r²SCAN0 predicts that rutile-type ruthenium dioxide has a spin moment per Ru atom of 1.13 μ_B. vdW-DF3-opt2 predicts that CsCl-type RuGa has a spin moment per Ru atom of 0.00 μ_B.